Calculated properties

We ran r²SCAN on the BaAgGa6(110) surface in P4/mmm, tetragonal and found that its E_vac − E_F is 3.65 eV.